organosilicate glass (SiCOH) with one methyl group to each Si (modelled as Si22C22O33H66), one N2 molecule, at one cell's lowest site, centred 1.13 Å from the nearest atom of the undisturbed glass, closest contact N to H 2.70 Å / r²SCAN on r²SCAN+rVV10 geometries (remark: not checked against measurements; the glass is a bond-switching model) / solution energy E$_{sol}$ (gas-phase reference, negative = bound): 0.00 eV
elementary step Al(CH₃)₂Cl* + TiI₄* → Al(CH₃)₂ClI* + TiI₃* on Al-terminated Al₃Ti(110) / harmonic transition-state theory on optB88-vdW//rev-vdW-DF2 (remark: the same calculation in rev-vdW-DF2 missed its lab check on barriers; close to its periodic image, so may depend on the cell's size; only an estimate, as no saddle converged) / lg(k$_{rev}$/s⁻¹) at 300 °C, site-normalised, unit coverages: 8.2